First-principles data

CsVSe2 (C2/c)
functional: SevenNet-l3i5 (machine-learned potential)
remark: without LO-TO splitting
top zone-centre optical mode: 321 1/cm

Fe3Pt2Ni (C2/m)
functional: EAM (force field)
remark: without LO-TO splitting
top zone-centre optical mode: 260 1/cm

Ge2Sb2SeTe4 (Cm)
functional: PET-OMat-S (machine-learned potential)
remark: without LO-TO splitting
top zone-centre optical mode: 181 1/cm

MgSc2Pt2 (P4/mbm)
functional: PBEsol
remark: without LO-TO splitting
top zone-centre optical mode: 271 1/cm

Mg2Zn2Al (P4/mbm)
functional: PET-OMAD-S (machine-learned potential)
remark: without LO-TO splitting
top zone-centre optical mode: 270 1/cm

CoPtNi2Al2 (P4mm)
functional: r2SCAN
remark: without LO-TO splitting
top zone-centre optical mode: 347 1/cm

CdZn4Te5 (Cm)
functional: SevenNet-l3i5 (machine-learned potential)
remark: without LO-TO splitting
top zone-centre optical mode: 177 1/cm

Fe4ZnGa (C2/m)
functional: PBEsol
remark: without LO-TO splitting
top zone-centre optical mode: 300 1/cm